Calculated properties

MnNiZn6 in #139, 3 GPa | DFT-LDA | magnetization M: 0.00 Bohr magnetons per atom
CaLa3Au2Si2 in #1 | BLYP (remark: doubtful: it includes the strain energy of another functional's geometry) | ΔEf: -0.71 eV/atom
Cd4ZnSe3STe in #5, ordered, space group C2, 50% unlike pairs | SevenNet-l3i5 (machine-learned potential) | bulk modulus: 46 GPa
PtTi in #12 | HSE (remark: doubtful: it includes the strain energy of another functional's geometry) | relative energy vs. the P213 polymorph: -42.43 meV per atom